Computed values

Q: What does r2SCAN on r2SCAN+rVV10 geometries give for a Si atom (bonded to 2 C and 2 Cl) of intact adsorbed SiMe2Cl2 on p(2×2) asymmetric-dimer reconstruction of clean Si(100) (θ = 0.85 nm⁻²) (remark: at best metastable, as a reacted form is lower; less sure, as electrons probably drifted into a level that the hole pulls down)?
A: The Bader charge of Si (with the core hole, counting its charge) is 1.92 e and the adsorbate's gain of Bader electrons with the core hole (which overstates the charge transfer) is 0.23.

Q: What does r²SCAN give for Se on the O site (Se_O) in α-quartz silica in P3221, No. 154 (charge 0, atom: Si with 3 O at 1.61 to 1.62 Å and 1 Se at 2.21 Å, 2.2 Å from the defect)?
A: The Bader charge of Si (ground state) is 3.06 e and the change in the Bader charge of Si (from the perfect crystal) is -0.17 e.

Q: What does r2SCAN on r2SCAN+rVV10 geometries give for a surface Si atom (bonded to 2 Si and 3 Ti, and to N of the adsorbate; level with the adsorbate-free surface's top heavy atom; one of 2 alike) beside intact adsorbed N2O on bare (001) surface of C54-TiSi2 (θ = 0.64 nm⁻²) (remark: the thin slab distorts; the surface is metastable, as it has a lower form; at best metastable, as a reacted form is lower)?
A: The Bader charge of Si (ground state) is 0.38 e, the Bader charge of Si (with the core hole, counting its charge) is -0.19 e and the range of the initial-state Si 2p3/2 shifts over the like atoms (highest less lowest) is 0.15 eV.

Task: estimate the r²SCAN result for a pair made of P on the C site and O on the C site (P_C–O_C) in 4H-silicon carbide (4H polytype, +1 charge state, C site with 4 Si neighbors at 1.89 Å).
Answer: Bader charge of Si (one atom 4.2 Å from the defect's centre) 2.75 e, Bader charge of C (one atom 4.4 Å from the defect's centre) -2.66 e and Bader charge of C (one atom 4.7 Å from the defect's centre) -2.72 e

Q: What does r2SCAN on r2SCAN+rVV10 geometries give for a surface Si atom (bonded to 4 Ni and Si, and to N of the adsorbate; 0.1 Å above the adsorbate-free surface's top heavy atom) beside reacted SiH(NMe2)3 (split into C6H18N3Si (on Si) and H (on Ni)) on bare NiSi(010), in the setting Pnma, whose b is the shortest axis (coverage 0.89 per nm²) (remark: the thin slab distorts; the surface is metastable, as it has a lower form; other products may be lower)?
A: The Bader charge of Si (ground state) is 0.86 e and the Bader charge of Si (with the core hole, counting its charge) is 0.07 e.

Task: estimate the r2SCAN on r2SCAN+rVV10 geometries result for a surface Si atom (bonded to 3 Co, and to N of the adsorbate; 0.2 Å above the adsorbate-free surface's top heavy atom) beside intact adsorbed Ta(NMe2)5 on CoSi2(111) without adsorbates, its outer trilayer consisting of one Co plane between two Si planes (θ = 0.91 nm⁻²) (remark: at best metastable, as a reacted form is lower).
Answer: Bader charge of Si (ground state) 0.91 e and Bader charge of Si (with the core hole, counting its charge) 0.11 e

Q: What does r2SCAN on r2SCAN+rVV10 geometries give for a Si atom (bonded to 3 H and N; one of 2 alike) of intact adsorbed trisilylamine on pristine TiN (100) facet (θ = 0.86 nm⁻²) (remark: at best metastable, as a reacted form is lower)?
A: The Bader charge of Si (ground state) is 2.73 e, the Bader charge of Si (with the core hole, counting its charge) is 1.85 e and the adsorbate's gain of Bader electrons with the core hole (which overstates the charge transfer) is 0.67.

Task: estimate the r²SCAN result for Cd on the Si site (Cd_Si) in β-silicon nitride (charge -2, atom: Si with 4 N at 1.63 to 1.76 Å, 3.0 Å from the defect).
Answer: Bader charge of Si (ground state) 3.09 e and change in the Bader charge of Si (from the perfect crystal) 0.01 e

Task: estimate the r2SCAN on r2SCAN+rVV10 geometries result for a Si atom (bonded to O and 3 C) of intact adsorbed SiMe3(OEt) on pristine ruthenium (0001) substrate (θ = 0.99 nm⁻²) (remark: at best metastable, as a reacted form is lower).
Answer: Bader charge of Si (ground state) 2.89 e

Q: What does r²SCAN give for a pair made of H in an interstitial position and F on the O site (H_i–F_O) in hafnium silicate (HfSiO4) in I41/amd, No. 141 (defect charge of 0)?
A: The Bader charge of Si (one atom 1.5 Å from the defect's centre) is 3.08 e, the Bader charge of Hf (one atom 2.3 Å from the defect's centre) is 2.74 e, the Bader charge of O (one atom 2.3 Å from the defect's centre) is -1.48 e, the Bader charge of Hf (one atom 2.5 Å from the defect's centre) is 2.75 e, the Bader charge of O (one atom 2.6 Å from the defect's centre) is -1.48 e and the Bader charge of O (mean over 2 atoms 2.7 Å from the defect's centre) is -1.48 e.